Computed values

SCAN+rVV10 predicts that antimony-site hafnium in famatinite (Cu<sub>3</sub>S<sub>4</sub>Sb) (1 in 4) has a D(E) averaged from about 0.4 eV below to about 0.4 eV above E<sub>F</sub> of 0.378 states/eV per atom.

r²SCAN+D3(BJ)-ATM predicts that monoclinic InO<sub>4</sub>W (space group P2<sub>1</sub>/c, monoclinic) has a D(E) averaged from about 0.4 eV below to about 0.4 eV above E<sub>F</sub> of 0.391 states/eV per atom.

DFT-LDA gives Pd2Au7CuSn6 (space group Pm) a D(E) averaged from about 0.4 eV below to about 0.4 eV above E<sub>F</sub> of 0.364 states/eV per atom.

hybrid DFT (HSE06) predicts that tetragonal Fe<sub>2</sub>Ni<sub>3</sub>PtV<sub>2</sub> (space group I4mm, tetragonal) (remark: doubtful: the run may have ended in a false, metastable or unconverged electronic or spin state) has a D(E) averaged from about 0.4 eV below to about 0.4 eV above E<sub>F</sub> of 0.510 states/eV per atom, a spin polarization P close to the Fermi level of -4.10 % and a maximum spin magnetic moment on a single atom of 3.245 Bohr magnetons.

hybrid DFT (HSE06) predicts that a neutral nitrogen-site vacancy (site 1 of 3) in monoclinic N<sub>5</sub>Sc<sub>6</sub> (space group C2/m, monoclinic) (33-atom cell) has a D(E) averaged from about 0.4 eV below to about 0.4 eV above E<sub>F</sub> of 0.218 states/eV per atom.

HSE12 gives monoclinic Ba<sub>2</sub>O<sub>6</sub>SrTa (space group P2<sub>1</sub>/c, monoclinic) a D(E) averaged from about 0.4 eV below to about 0.4 eV above E<sub>F</sub> of 0.450 states/eV per atom.

rev-vdW-DF2 gives tin-site antimony in cubic Pt<sub>7</sub>Sn (space group Fm-3m, cubic) (1 in 4) a D(E) averaged from about 0.4 eV below to about 0.4 eV above E<sub>F</sub> of 0.983 states/eV per atom.

DFT (r2SCAN) predicts that tetragonal AlPu<sub>3</sub> (space group P4mm, tetragonal) has a D(E) averaged from about 0.4 eV below to about 0.4 eV above E<sub>F</sub> of 1.348 states/eV per atom and a maximum spin magnetic moment on a single atom of 4.463 Bohr magnetons.

N12 gives orthorhombic Ir<sub>2</sub>Si (space group Pnma, orthorhombic) a D(E) averaged from about 0.4 eV below to about 0.4 eV above E<sub>F</sub> of 0.519 states/eV per atom.

DFT (r2SCAN) predicts that monoclinic Ag<sub>3</sub>BaSb<sub>2</sub> (space group C2/m, monoclinic) has a D(E) averaged from about 0.4 eV below to about 0.4 eV above E<sub>F</sub> of 0.222 states/eV per atom.

r²SCAN+SOC gives a neutral silicon-site vacancy (site 5 of 5) in monoclinic C<sub>3</sub>Ge<sub>6</sub>Si<sub>5</sub> (space group Cm, monoclinic) (28-atom cell) a D(E) averaged from about 0.4 eV below to about 0.4 eV above E<sub>F</sub> of 0.120 states/eV per atom.

DFT (r2SCAN) gives indium-site germanium in B2 InRh (1 in 16) a D(E) averaged from about 0.4 eV below to about 0.4 eV above E<sub>F</sub> of 0.520 states/eV per atom.